Task: estimate the PBEsol result for an ultrathin sheet of PtSSe.
Answer: directionally averaged hole effective mass (harmonic mean) 0.836 m0

Task: estimate the LAK result for Ge4ScBi3Te10 (Pm).
Answer: directionally averaged hole effective mass (harmonic mean) 0.168 m0

Q: What does PBEsol give for perovskite NO2SrTa?
A: The directionally averaged hole effective mass (harmonic mean) is 0.370 m0.

Task: estimate the optB88-vdW result for Mo2S3Se (P21/m) (+1.5% uniaxial strain along [010]).
Answer: directionally averaged hole effective mass (harmonic mean) 0.739 m0

Task: estimate the PBEsol result for AgAuS (Cmcm) (+1.5% biaxial strain in the (001) plane, other dimensions held).
Answer: directionally averaged hole effective mass (harmonic mean) 0.129 m0

Q: What does PBE give for SnSi2O6 (C222) (-1.5% biaxial strain in the (100) plane) (remark: doubtful)?
A: The directionally averaged hole effective mass (harmonic mean) is 2.812 m0.

Task: estimate the r2SCAN result for O6SiSnZn2 (R3) (+2% biaxial strain in the (11-20) plane).
Answer: directionally averaged hole effective mass (harmonic mean) 2.789 m0, total energy per atom referenced to zero strain 8.694 meV/atom and mean in-plane stress (negative in compression) 7.196 GPa

Q: What does WC give for cotunnite-type SrH2 (Pnma) (-3.6% biaxial strain in the (001) plane)?
A: The directionally averaged hole effective mass (harmonic mean) is 1.918 m0, the total energy per atom referenced to zero strain is 9.658 meV/atom and the mean in-plane stress (negative in compression) is -3.153 GPa.

Q: What does r²SCAN+rVV10 give for Ge4SeSnTe4 (Cm) (-3% biaxial strain in the (100) plane, other dimensions held) (remark: doubtful: the gap is so narrow that the bands may be inverted)?
A: The directionally averaged hole effective mass (harmonic mean) is 0.065 m0.

Task: estimate the LDA result for F2Ge (P212121) (+4.5% uniaxial strain along [001]).
Answer: directionally averaged hole effective mass (harmonic mean) 2.346 m0

Q: What does PBE give for Al4MgO8Zn (F-43m) (at 20 GPa) (remark: doubtful)?
A: The directionally averaged hole effective mass (harmonic mean) is 1.132 m0.

Task: estimate the LDA result for BaBiClO2 (Cmcm) (-1% biaxial strain in the (001) plane).
Answer: directionally averaged hole effective mass (harmonic mean) 2.383 m0, total energy per atom referenced to zero strain 1.287 meV/atom and mean in-plane stress (negative in compression) -1.028 GPa

Q: What does r2SCAN give for RbNaBeF4 (P63) (remark: doubtful)?
A: The directionally averaged hole effective mass (harmonic mean) is 6.974 m0.

Q: What does PBEsol give for CdZnIn4O8 (F-43m) (+1.5% uniaxial strain along [001]) (remark: doubtful)?
A: The directionally averaged hole effective mass (harmonic mean) is 2.574 m0.

Q: What does PBE+D3 give for AlIn5P6 (Cm) (-3% uniaxial strain along [001])?
A: The directionally averaged hole effective mass (harmonic mean) is 0.182 m0.

Task: estimate the PBEsol result for Cl6SnTl2 (Fm-3m) (at 1 GPa) (remark: doubtful).
Answer: directionally averaged hole effective mass (harmonic mean) 1.083 m0

Task: estimate the LDA result for Cd5Zn2S7 (R3m).
Answer: directionally averaged hole effective mass (harmonic mean) 0.307 m0

Task: estimate the r²SCAN+rVV10 result for Al4N3P (P-6m2).
Answer: directionally averaged hole effective mass (harmonic mean) 0.203 m0

Q: What does mBJ give for alpha-BiB3O6 (C2) (remark: doubtful)?
A: The directionally averaged hole effective mass (harmonic mean) is 1.605 m0.

Q: What does LDA give for GeSi11 (C2)?
A: The directionally averaged hole effective mass (harmonic mean) is 0.213 m0.

Task: estimate the rSCAN result for Ga2HgS4 (Ama2).
Answer: directionally averaged hole effective mass (harmonic mean) 0.480 m0

Task: estimate the PBE+D3(BJ) result for Al2S3 (Cc).
Answer: directionally averaged hole effective mass (harmonic mean) 1.439 m0

Task: estimate the PBEsol result for Ca2O6PbZr (P4/mmm) (remark: doubtful).
Answer: directionally averaged hole effective mass (harmonic mean) 1.253 m0

Task: estimate the rev-vdW-DF2 result for NbO4Y (P21).
Answer: directionally averaged hole effective mass (harmonic mean) 1.752 m0